Simulation summary

According to PBEsol, a neutral Pd vacancy (V_Pd) (site 1 of 2) in orthorhombic Pd2Zn (space group Pnma) (Pd-rich environment, 24 atoms per supercell) (remark: doubtful: it includes the strain energy of another functional's geometry) has a formation energy of 1.89 eV.

At the PET-MAD-S 1.6 (machine-learned potential) level, CoNiGe2 (space group Pmc21) shows a volume of 13.1 Å³/atom.

At the PET-OMat-S (machine-learned potential) level, the (1 0 0) facet of orthorhombic PdNi (space group Pmmn) (8.1 Å thick film) shows a surface energy of 1.78 J/m2.

According to rSCAN, a 2D form of trigonal ZrTe2 (space group P-3m1) (thickness of 3 layers) has a density of states within about 0.2 eV of the Fermi level of 0.269 states/eV per atom.

According to HSEsol, rhombohedral PbSnSeTe (space group R3m) has a calculated smallest direct gap of 0.258 eV.

At the PBEsol level, orthorhombic VTaNbC3 (space group Imm2) shows a volume of 10.3 Å³/atom.

At the LDA level, a sheet of HfSSe (space group P3m1) (4 layers) (remark: doubtful) shows an electron affinity of 5.39 eV.

At the r2SCAN+D3(BJ) level, a sheet of Ta2MoO8 shows a mean electron effective mass of 1.19 m_e.

At the r²SCAN level, a neutral Mo-on-Ta antisite defect (Mo_Ta) (site 1 of 2) in trigonal TaMoN2 (space group P3m1) (calculated in a cell of 32 atoms) shows a density of states within about 0.4 eV of the Fermi level of 0.350 states/eV per atom.

At the LDA level, the (11-20) surface of alpha-NiS (space group P63/mmc) (6.8 Å film) shows a work function of 5.26 eV.

According to PBEsol, trigonal In3AsSb2 (space group P3m1) (remark: doubtful) has a density of states within about 0.2 eV of the Fermi level of 0.040 states/eV per atom.

At the PW91 level, a sheet of TaS2 shows a calculated band gap of 0.00 eV.

According to PBE, the (110) surface of SiO2 (space group I-4) (18.8 Å film) has an electron affinity of 4.33 eV. Measurements on SiO2 (amorphous) find an electron affinity of 0.9 eV (298 K).

According to SevenNet-l3i5 (machine-learned potential), a neutral Y-on-Nb antisite defect (Y_Nb) in monoclinic YNbO4 (space group P2/c) (24-atom supercell, referenced to the pure elements) has a formation energy of 3.16 eV.

According to PBE, the (1 0 0) facet of monoclinic TiNbGe2Si2 (space group C2) (8.6 Å thick film) has a density of states within about 0.2 eV of the Fermi level of 0.542 states/eV per atom.

According to LDA, a sheet of MoTe2 has an ionization energy of 5.15 eV.